Computed values

We ran PBE on In8AlGaP6As4 (space group P1) and found that its mixing energy relative to In₄GaP₃As₂ and In₄AlP₃As₂ in the Cm structure is 0.191 meV per atom.